Simulation summary

compound & case & method & remark & ¹⁷O quadrupole coupling constant (C_Q) [MHz] \\
\hline
amorphous 1:3:2 indium-gallium-zinc oxide & O atom (bonded to 1 In, 1 Ga and 1 Zn; to 1 In, 1 Ga and 2 Zn without the defect; 2.56 Å from the defect) at an O vacancy with one H 2.5 Å away (charge -1; as H on metal; the missing O was bonded to 2 In, 1 Ga and 1 Zn; the metals nearest to the vacant site are In at 1.8 Å, In at 1.9 Å, Ga at 2.3 Å, Zn at 2.5 Å and Zn at 3.7 Å) & HSE06 on r²SCAN geometries & such values missed their lab check; a learned potential made the glass; metals trap two of the electrons, and in HSE06 such forms are almost never as stable as charge +1 & 3.79 \\